compound; symmetry; case; functional; result
Al10 Nb1 W1; #148; -2% [0001] uniaxial strain; DFT-PBEsol; calculated band gap 0.00 eV
niobium arsenide; #109; +3% [100] uniaxial strain; DFT-PBE; lowest optical phonon at the zone centre (negative if imaginary) 141.6 cm⁻¹